{"formula": "the transition state of the gas-phase abstraction ZrCl4 + GeH3 → ZrCl3 + GeH3Cl", "case": "doublet path", "xc": "ωB97X-D3(BJ)", "bond-breaking Zr···Cl distance [Å]": 2.60, "Mayer bond order for the Zr-Cl bond being cleaved": 0.48, "Ge-Cl distance (forming bond) [Å]": 2.27, "Mayer bond order between the bond-forming Ge and Cl atoms": 0.72}